{"formula": "kesterite Cu2ZnGeS4", "sg": "I-4, #82", "case": "temperature: 300, bands: hse06, carriers: electrons, doping: 19", "xc": "strained cells' levels (r2SCAN, without spin-orbit coupling)", "electron DP constant [eV]": 6.3}
{"formula": "LaY3Se6", "sg": "P21/m", "xc": "strained cells' levels (r2SCAN, without spin-orbit coupling)", "electron DP constant [eV]": 2.9}
{"formula": "Sc2GeTe4", "sg": "C2/m", "xc": "strained cells' levels (r2SCAN, without spin-orbit coupling)", "electron DP constant [eV]": 2.0}
{"formula": "Sb2TeSe2", "sg": "R-3m, #166", "xc": "strained cells' levels (r2SCAN, without spin-orbit coupling)", "electron DP constant [eV]": 3.7}